Task: estimate the DFT-HSE06 result for Ag2CrGaF8 in Cmmm.
Answer: calculated energy gap 4.04 eV

Q: What does DFT-r2SCAN give for BaCdCu4O6 in C2/m?
A: The calculated density is 6.215 g/cc, the average nearest-neighbor distance is 2.003 Å, the a-axis lattice constant is 7.886 Å, the b lattice parameter is 7.132 Å, the c-axis length is 6.026 Å and the β angle of the conventional unit cell is 109.0 deg.

Task: estimate the sX-LDA result for the (1 0 0) surface of Al2PAs in Pca2_1 (thickness t = 6.8 Å).
Answer: calculated energy gap 2.08 eV

Q: What does MACE-MPA-0 (machine-learned potential) give for Nb5Fe in Cmmm (remark: without LO-TO splitting)?
A: The maximum zone-center phonon frequency (no LO-TO splitting) is 235 cm⁻¹.

Q: What does DFT-HSE06 give for the (001) surface of KGeTe3 in P-1 (13.0 Å film)?
A: The ionization energy is 4.04 eV.

Q: What does r²SCAN+rVV10 give for the (10-11) surface of RhPd4 in R-3m (9.4 Å film)?
A: The workfunction is 4.99 eV.

Task: estimate the SOGGA result for Sc6SnPbS in P3m1.
Answer: V/N 21.3 Å³/atom

Task: estimate the HLE17 result for In2Al6As6BiSb in Cm.
Answer: calculated energy gap 0.31 eV

Task: estimate the DFT-r2SCAN result for a neutral interstitial F atom (F_i) in In3GaAs4 in R3m (48-atom supercell).
Answer: largest atomic shift in the host crystal 0.298 Å

Q: What does PBEsol+DMFT give for Cu substituting for Si (Cu_Si) in zinc orthosilicate phase II (1 in every 4 substituted)?
A: The largest paramagnetic-state d-shell local moment at long times is 0.664 μ_B and the maximum short-time (τ = 0) d-shell moment is 1.036 μ_B.

Task: estimate the BEEF-vdW result for P substituting for O (P_O) (site 2 of 5) in Li4MoO5 in P-1 (1 in every 20 substituted) (remark: doubtful: differences from other cells or methods may come from unequal k-meshes, smearings or other settings).
Answer: largest atomic spin magnetic moment 0.333 μ_B

Task: estimate the r²SCAN+SOC result for the (0 1 0) surface of LaPd2Sn2 in C2/m (thickness t = 10.2 Å).
Answer: workfunction 3.87 eV